First-principles data

Fe2W2O9 in Cmc21
functional: HSE
magnetic moment per atom: 0.00 Bohr magnetons per atom

Co₂FeLu₃C₃ in P4̄m2, #115
functional: r²SCAN
maximum atomic magnetic moment μ_max: 1.88 μB
spontaneous magnetization: 0.00 T
abs((N_↑ − N_↓)/(N_↑ + N_↓)) at EF: 0.00 %
energy change from FM to the most stable non-FM ordering: -84 meV per magnetic atom